Nb3B4 in Immm by RPBE + Boltzmann transport (remark: the same calculation in r2SCAN missed its lab check) → electron-phonon resistivity at 373 K along [100] 11.4 μΩ·cm, electrical resistivity due to phonon scattering at 373 K, current along b 14.9 μΩ·cm, electron-phonon resistivity at 373 K along [001] 16.3 μΩ·cm, ρ_ph,avg at 373 K (average over directions) 13.9 μΩ·cm
InAu2Lu2 in P4/mbm by RPBE + Boltzmann transport (remark: the same calculation in r2SCAN missed its lab check; the phonons aren't converged; the lattice has imaginary phonons at 295 K in one or more functionals) → electron-phonon resistivity at 373 K along [100] 68.4 μΩ·cm, electron-phonon resistivity at 373 K along [001] 29.6 μΩ·cm, ρ_ph,avg at 373 K (average over directions) 47.6 μΩ·cm